crystal	space group	functional	net magnetic moment [μB per atom]
Na<sub>4</sub>Mg<sub>5</sub>Se<sub>5</sub>Cl<sub>4</sub>	#59	r2SCAN	0.0
barium zirconium trisilicate (BaZrSi<sub>3</sub>O<sub>9</sub>)	#188	r2SCAN+rVV10	0.0